Computed values

gaseous Ga(hfac), name: (hexafluoroacetylacetonato)gallium; ωB97X-D3(BJ); q_Hirshfeld(Ga): 0.31 e; Hirshfeld charge on the hexafluoroacetylacetonato ligand: -0.31 e
gaseous GaMe(O2CH)⁻, singlet, anion of: (formato)(methyl)gallium; ωB97X-D3(BJ); q_Hirshfeld(Ga): -0.06 e; Hirshfeld partial charge on the methyl (Me) ligand: -0.36 e; Hirshfeld charge on the formato ligand: -0.58 e
gaseous GaS⁺, triplet, cation of: gallium monosulfide; ωB97X-D3(BJ); q_Hirshfeld(Ga): 0.71 e; q_Hirshfeld(S): 0.28 e; net Hirshfeld spin population at the Ga site: 0.03; net Hirshfeld spin population at the S site: 1.97
gaseous GaEt⁺, doublet, cation of: ethylgallium; ωB97X-D3(BJ); q_Hirshfeld(Ga): 0.74 e; net Hirshfeld charge on the Et ligand: 0.26 e; net Hirshfeld spin population at the Ga site: 0.42; Hirshfeld ρ_spin(C₂H₅): 0.58